Simulation summary

We ran HSE06 ΔSCF on r2SCAN+rVV10 geometries on a surface Zr atom (bonded to 4 O, and to Cl of the adsorbate; 0.9 Å below the adsorbate-free surface's top heavy atom) beside reacted SiMe3Cl (split into C3H9Si (on O) and Cl (on Zr)) on pristine (001) facet of m-ZrO2 (adsorbed at a surface density of 0.93 × 10¹⁴ per cm²) (remark: its lab check passed, but had no case like this; the surface is metastable, as it has a lower form; other products may be lower; less sure for a transition metal in a compound) and found that its XPS chemical shift of Zr 3d5/2 from the substrate component is -0.05 eV.